NaLi3SiO4 [I41/a] was studied in r2SCAN, where its formation energy from the elements equals -2.5 eV per atom.
SrPt2Ga [R-3m] was studied in PBEsol, where its crystal density equals 10.50 g/cc and its N(E_F) equals 0.38 per eV per atom.